Computed values

formula  method  remark  result
LaPt2(111) [Fd-3m]/IrSi(010) [Pnma] interface  r2SCAN+rVV10  -  interface separation energy 3.35 J m-2; shortest distance across the interface 2.31 angstrom; contact potential -1.05 eV
ZrO2(100) [Pca21]/MgSiN2(010) [Pna21] interface  r2SCAN+rVV10  -  interface separation energy 3.38 J m-2; shortest distance across the interface 1.66 angstrom; interface dipole barrier 1.07 eV
BaGeF6(11-20) [R-3m]/SrCuAs(0001) [P63/mmc] interface  r2SCAN+rVV10  -  interface separation energy 1.12 J m-2; shortest distance across the interface 2.29 angstrom; interface dipole barrier 0.90 eV
Co2B(110) [I4/mcm]/CdS(10-10) [P63mc] interface  r2SCAN+rVV10  this method failed a lab check: work of separation  interface separation energy 2.18 J m-2
Si3N4(10-10) [P63/m]/CaSnF6(11-20) [R-3] interface  r2SCAN+rVV10  -  interface separation energy 1.41 J m-2; shortest distance across the interface 1.73 angstrom; interface dipole barrier 2.36 eV
BaF2(111) with a NiAl(110) overlayer  r2SCAN+rVV10  this method failed a lab check: a work of adhesion's change between two substrates  work of interfacial separation per unit area 0.77 J m-2; min(W_sep, 2γ_metal) 0.77 J m-2; θc 128 degrees
NbIr(110) [P4/mmm]/HfO2(001) [P42/nmc] interface  r2SCAN+rVV10  this method failed a lab check: work of separation  interface separation energy 2.21 J m-2
Pbam Ca2SnO4(010) on P-62m SrP(10-10)  r2SCAN+rVV10  -  interface separation energy 1.47 J m-2; shortest distance across the interface 2.28 angstrom; interface dipole barrier 1.61 eV
VN(100) [Fm-3m]/BAs(110) [F-43m] interface  r2SCAN+rVV10  this method failed a lab check: work of separation  interface separation energy 1.01 J m-2
TmAu(111) [Pm-3m]/K2S(111) [Fm-3m] interface  r2SCAN+rVV10  this method failed a lab check: work of separation  interface separation energy 1.17 J m-2
CaAg(010) [Cmcm]/Pa(110) [I4/mmm] interface  r2SCAN+rVV10  -  interface separation energy 1.47 J m-2; shortest distance across the interface 3.18 angstrom; contact potential -1.02 eV
bixbyite-type In2O3(110) with an Ir(001) overlayer  r2SCAN+rVV10  this method failed a lab check: a work of adhesion's change between two substrates  work of interfacial separation per unit area 2.25 J m-2; min(W_sep, 2γ_metal) 2.25 J m-2; θc 112 degrees